Calculated properties

With DFT (r2SCAN), we obtain for Ti5Sn2H8 [P4/mmm] a density of 5.28 g/cm³, an energy above competing phases of 21 meV/atom, a cohesive energy of 3.70 eV/atom and a states at Fermi level of 0.37 per eV per atom.